TiZn3 on GaN(0001) by r²SCAN with HSE06 band edges (remark: this method failed its lab check) → electron barrier 0.25 eV, hole barrier 2.90 eV
KNbO3/AgTaO3 on KNbO3(001) by a dielectric-dependent hybrid+SOC (remark: this method failed a lab check: barrier for electrons) → electron barrier from the first layer into the second 0.818 eV